Computed values

W2C (#162), Bi incorporated on the C sublattice, energetically preferred site among the inequivalent ones
functional: optB86b-vdW on r2SCAN geometries
remark: not checked against measurements
Bi impurity formation energy, referenced to bulk Bi and diamond: 9.04 eV

an extra Y atom in hydrogenated amorphous silicon carbonitride (SiCN:H) with 21% H, charge 0, mean over cells' lowest sites
functional: PBEsol on r2SCAN geometries
remark: not checked against measurements; the glass is a bond-switching model; the guest binds to a flaw of the glass in some cells; the glass settled further in some cells
heat of solution relative to bulk Y: -1.44 eV
E_sol (ref. free Y atom): -6.05 eV